We ran B2GP-PLYP-D3(BJ)//ωB97X-D3(BJ) on the gas-phase dissociative electron attachment e⁻ + MnCp(CO)2(PH3) → MnCp(CO)(PH3)⁻ + CO (remark: not checked against measurements; the double hybrid and the other functionals disagree; spin-contaminated) and found that its thermochemical threshold energy at 0 K is 2.67 eV. When the band of the Si-O stretch of OH bonded to Si (mixed with the motion of the slab's own bonds; bend of OH bonded to Si; the higher in wavenumber of 2 such; one mode per cell) at the reacting site before the step B-O-H* + Hf(NMe2)4 → B-O-Hf(NMe2)3* + HNMe2 (earlier: BCl3 binds at O-H and loses Cl as HCl, then H2O replaces the grafted group's Cl with OH, releasing HCl (twice)) on α-cristobalite SiO2(101) surface with 4.9 single silanol groups per nm² (1.6 nm² cell) is calculated with rev-vdW-DF2 (remark: not checked against measurements), the infrared intensity (per cell, field normal to the surface) is 0.3 km/mol. When an In atom (neighbours O at 2.06, 2.10, 2.14, 2.19 and 2.45 Å; nearest metal In at 3.09 Å; 2.26 Å from the defect) at an O vacancy (charge +2; the missing O was bonded to 3 In; nearest metals In at 2.3 Å, In at 2.5 Å, In at 2.8 Å, In at 3.0 Å and In at 3.1 Å) in amorphous indium gallium zinc oxide with an atomic ratio of In:Ga:Zn = 4:1:1 is calculated with HSE06 on r2SCAN geometries (remark: such values missed their lab check, which had only other elements; a learned potential made the glass), the quadrupole coupling C_Q of ¹¹⁵In is 179 MHz and the field-gradient asymmetry η is 0.69. We ran r2SCAN on interfacial Ti at coincident Rh(111)/w-AlN(000-1) (N-terminated) (one solute atom per 0.75 nm², matched at 4:3 surface cells, rotated by 30°, AlN strained by -0.1% and -0.1%) (remark: this method missed its lab check; an idealized interface, with no sites tried inside the AlN; includes a transfer of charge that parted faces wouldn't have) and found that its Rice-Wang change in the work of separation per solute atom (negative if embrittling) (solute on the AlN fracture surface) is -1.79 eV and its change in the work of separation per area (solute on the AlN fracture surface) is -0.38 J/m². When an O atom (bonded to 4 In; 2.90 Å from the defect) at an O vacancy holding two H (charge 0; as two H on metals; the missing O was bonded to 4 In; nearest metals In at 1.9 Å, In at 2.1 Å, In at 2.4 Å, In at 2.6 Å and In at 3.4 Å) in a-In-Zn-O (cation ratio In:Zn = 2:1) is calculated with r2SCAN (remark: not checked against measurements; a learned potential made the glass; with the core hole its sign may differ), the initial-state O 1s binding-energy shift (relative to its element's mean in the defect-free film) is 0.83 eV and the initial-state O 1s binding-energy shift (relative to the same atom without the defect) is 0.00 eV. We ran HISS on interstitial C near the interface of nitrided SiO2 on the polar faces of 4H-SiC (2.2 Å into the amorphous SiO2 from interface 2, the C face, (000-1), of 4H-SiC against nitrided SiO2, bonded to 1 O + 1 Si at charge +2, bonded to 1 O + 2 Si at charge -2, Fermi level at the VBM of 4H-SiC, against graphite) (remark: one site in one model; includes a wider rearrangement of the stack; its rebonding leaves an atom further out short of a bond; the defect moves or rebonds away from this site; not converged with the cell's size; not checked against measurements) and found that its formation energy (charge -1) is 8.01 eV and its formation energy (charge -2) is 11.63 eV. We ran r2SCAN on an O atom (bonded to 4 Zn; to 1 Ga and 3 Zn without the defect; 3.96 Å from the defect) at interstitial H (charge -1; as a hydroxyl; nearest metals Ga at 2.3 Å, Ga at 2.5 Å, Ga at 2.5 Å, Zn at 3.0 Å and Zn at 3.5 Å) in amorphous Ga-Zn oxide (Ga:Zn = 1:2) (remark: such values missed their lab check; a learned potential made the glass; metals trap two of the electrons, and in HSE06 such forms are almost never as stable as charge +1) and found that its quadrupole coupling C_Q of ¹⁷O is -0.84 MHz and its field-gradient asymmetry η is 0.80. When an O atom (bonded to 1 In and 2 Zn; 2.82 Å from the defect) at interstitial H (charge -1; as H on metal; nearest metals Zn at 1.7 Å, Zn at 1.7 Å, Zn at 2.1 Å, Zn at 2.6 Å and In at 3.1 Å) in amorphous In-Zn oxide (In:Zn = 1:5) is calculated with r2SCAN (remark: such values missed their lab check; a learned potential made the glass; usually not the lowest form at this charge), the quadrupole coupling C_Q of ¹⁷O is -3.08 MHz and the field-gradient asymmetry η is 0.81.